Formula; Method; Energy of the BS doublet above the quartet [kJ mol⁻¹]
gaseous TaH2; PBE0-D3(BJ); 28.7